DFT results

compound, space group, method, remark, result, observed
cubic perovskite AgNiF3, Pm-3m, r2SCAN+U, -, calculated min. direct gap 2.70 eV, -
rubidium europium fluoride Rb2EuF6, "P-3m1, No. 164", hybrid DFT (HSE06), -, calculated min. direct gap 2.02 eV, -
lead copper manganese chloride PbCuMn2Cl8, "Cmmm, No. 65", hybrid DFT (HSE06), -, calculated min. direct gap 1.65 eV; calculated band gap with SOC 1.61 eV, -
calcium cobalt hydride Ca3Co2H12, "P-3m1, No. 164", DFT (r2SCAN), -, calculated min. direct gap 2.68 eV, -
magnesium nickel fluoride MgNiF5, "P21/c, No. 14", hybrid DFT (HSE06), -, calculated min. direct gap 3.56 eV, -
lead gallium fluoride Pb5Ga3F19, "I4cm, No. 108", hybrid DFT (HSE06), -, calculated min. direct gap 6.36 eV; calculated band gap with SOC 5.80 eV; calculated direct band gap with SOC 5.89 eV, -
strontium calcium palladium oxide SrCaPdO3, "C2/m, No. 12", hybrid DFT (HSE06), -, calculated min. direct gap 2.45 eV; calculated band gap with SOC 2.15 eV, -
C6H15BaO13P3, P-1, hybrid DFT (HSE06), -, calculated min. direct gap 4.79 eV; calculated band gap with SOC 4.79 eV, -
Cu2Ti3Sb(PO4)6, "R3, No. 146", r2SCAN+U, -, calculated min. direct gap 0.48 eV; calculated band gap with SOC 0.43 eV, -
Ni2Fe3W(PO4)6, "R3, No. 146", hybrid DFT (HSE06), -, calculated min. direct gap 2.06 eV, -
ThCr2Si2-type BaZn2P2, -, hybrid DFT (HSE06), -, calculated min. direct gap 1.00 eV; calculated band gap with SOC 0.53 eV, -
ordered AgTe0.5Se1.5, "Cc, No. 9", hybrid DFT (HSE06), -, calculated min. direct gap 0.20 eV; calculated band gap with SOC 0.06 eV; calculated direct band gap with SOC 0.06 eV, -
beta-aluminum telluride, -, hybrid DFT (HSE06), -, calculated min. direct gap 2.54 eV; calculated band gap with SOC 2.29 eV; calculated direct band gap with SOC 2.39 eV, "Al2Te3 (hexagonal, P63mc): band gap = 2.3 eV; Al2Te3 (phase not stated): band gap = 2.5 eV"
calcium bismuth oxide Ca2BiO4, "Fd-3m, No. 227", hybrid DFT (HSE06), -, calculated min. direct gap 1.32 eV; calculated band gap with SOC 1.03 eV, -
francium sodium bromide Fr3NaBr4, "Cmmm, No. 65", r2SCAN+rVV10, -, calculated min. direct gap 3.99 eV; calculated band gap with SOC 3.67 eV; calculated direct band gap with SOC 3.82 eV, -
calcium aluminum phosphide Ca3Al2P4, "C2/c, No. 15", hybrid DFT (HSE06), -, calculated min. direct gap 1.93 eV; calculated band gap with SOC 1.93 eV, -
cesium thulium cadmium telluride CsTmCdTe3, "Cmcm, No. 63", r2SCAN+rVV10, 4f levels left out, calculated min. direct gap 1.90 eV; calculated band gap with SOC 1.59 eV; calculated direct band gap with SOC 1.64 eV, band gap = 2.01 eV (orthorhombic)
Fr2AgCmCl6, "Fm-3m, No. 225", hybrid DFT (HSE06), -, calculated min. direct gap 5.40 eV; calculated band gap with SOC 4.49 eV, -
ZnAl2Te4 (zinc aluminum telluride), "I-4, No. 82", hybrid DFT (HSE06), -, calculated min. direct gap 2.57 eV; calculated band gap with SOC 2.15 eV; calculated direct band gap with SOC 2.27 eV, -
davemaoite (calcium metasilicate), "Pm-3m, No. 221", hybrid DFT (HSE06), -, calculated min. direct gap 6.93 eV; calculated band gap with SOC 5.84 eV, -
sodium technetium fluoride NaTcF6, "R-3, No. 148", hybrid DFT (HSE06), -, calculated min. direct gap 2.11 eV, -
Cs3CrBr6, P21/c, hybrid DFT (HSE06), -, calculated min. direct gap 3.36 eV, -
ZnTe2O5, "Pbcn, No. 60", hybrid DFT (HSE06), -, calculated min. direct gap 3.34 eV; calculated band gap with SOC 3.30 eV; calculated direct band gap with SOC 3.30 eV, -
perovskite YbNiO3, "P21/c, No. 14", hybrid DFT (HSE06), -, calculated min. direct gap 1.26 eV, -
TlH2AsO4 (thallium dihydrogen arsenate), "I-42d, No. 122", hybrid DFT (HSE06), -, calculated min. direct gap 5.59 eV; calculated band gap with SOC 5.28 eV; calculated direct band gap with SOC 5.41 eV, -
barium copper zirconium sulfide BaCu2ZrS4, "I222, No. 23", hybrid DFT (HSE06), -, calculated min. direct gap 2.33 eV; calculated band gap with SOC 2.11 eV, -
europium aluminum phosphide Eu3Al2P4, "C2/c, No. 15", hybrid DFT (HSE06), -, calculated min. direct gap 0.88 eV, -
Na2Zr(OH)6, "P-3, No. 147", hybrid DFT (HSE06), -, calculated min. direct gap 6.91 eV; calculated band gap with SOC 6.89 eV, -
Nb3Sb(PO4)6, R3, hybrid DFT (HSE06), -, calculated min. direct gap 2.78 eV; calculated band gap with SOC 2.76 eV; calculated direct band gap with SOC 2.76 eV, -
lithium calcium fluoride Li2Ca5F12, "C2/m, No. 12", hybrid DFT (HSE06), -, calculated min. direct gap 8.67 eV; calculated band gap with SOC 8.63 eV, -
HgHfS2, R3m, hybrid DFT (HSE06), -, calculated min. direct gap 0.76 eV; calculated band gap with SOC 0.41 eV; calculated direct band gap with SOC 0.76 eV, -
MnSiO3 (manganese metasilicate), "C2/c, No. 15", hybrid DFT (HSE06), -, calculated min. direct gap 4.40 eV, -